[r²SCAN] a-Zn0.56Ga0.24In0.1Sn0.1O1.27 (remark: a learned potential made the glass): DC dielectric constant = 14.112
[r²SCAN] a-Hf0.57Ti0.43O2 (remark: a learned potential made the glass): DC dielectric constant = 24.422
[r²SCAN] a-B0.59H0.41 (density 1.820 g/cm³) (remark: a learned potential made the glass): DC dielectric constant = 7.898
[r²SCAN] a-Ge40Se22Te38 (remark: a learned potential made the glass): DC dielectric constant = 20.114
[r²SCAN] a-Sn0.57Zn0.26Ge0.17O1.74 (remark: a learned potential made the glass): DC dielectric constant = 13.397
[r²SCAN] a-Zn0.53Sn0.3Si0.17O1.47 (remark: a learned potential made the glass): DC dielectric constant = 12.481
[r²SCAN] amorphous Hf54Mg34Si12 oxide (remark: a learned potential made the glass): DC dielectric constant = 14.041
[r²SCAN] amorphous Hf59Al41 oxynitride with 24% N (remark: a learned potential made the glass): DC dielectric constant = 16.480
[r²SCAN] a-Ta0.63Si0.37O2.315 (remark: a learned potential made the glass): DC dielectric constant = 11.593
[r²SCAN] amorphous Ge30Si30Se40 (remark: a learned potential made the glass): DC dielectric constant = 12.375
[r²SCAN] a-Ti0.3Sc0.25Ta0.23Al0.22O1.88 (remark: a learned potential made the glass): DC dielectric constant = 19.611
[r²SCAN] a-Hf0.54Si0.32Zr0.14O2 (remark: a learned potential made the glass): DC dielectric constant = 14.534
[r²SCAN] a-Zr0.91Zn0.09O1.91 (remark: a learned potential made the glass): DC dielectric constant = 22.742
[r²SCAN] a-Ge35Se49Te16 (remark: a learned potential made the glass): DC dielectric constant = 12.951
[r²SCAN] a-Zr0.53La0.24Hf0.23O1.88 (remark: a learned potential made the glass): DC dielectric constant = 23.322
[r²SCAN] a-Ge41S5Se29Si25 (remark: a learned potential made the glass): DC dielectric constant = 14.775
[r²SCAN] a-Ge33S31Se7Te29 (remark: a learned potential made the glass): DC dielectric constant = 14.816
[r²SCAN] a-As12S57Se31 (remark: a learned potential made the glass): DC dielectric constant = 6.636
[r²SCAN] a-Si0.7Y0.18B0.12OxNy (N/(N+O) = 0.57) (remark: a learned potential made the glass): DC dielectric constant = 8.962
[r²SCAN] a-Ge23Sb22Se55 (remark: a learned potential made the glass): DC dielectric constant = 17.955
[r²SCAN] a-Sn0.38Ga0.31Zn0.23In0.08O1.575 (remark: a learned potential made the glass): DC dielectric constant = 13.764
[r²SCAN] a-La0.39Al0.31Hf0.3O1.65 (remark: a learned potential made the glass): DC dielectric constant = 17.571
[r²SCAN] a-Sn0.55Zn0.34Ga0.11O1.605 (remark: a learned potential made the glass): DC dielectric constant = 13.949
[r²SCAN] a-Ti0.3Si0.24Zr0.24Ge0.22O2 (remark: a learned potential made the glass): DC dielectric constant = 12.766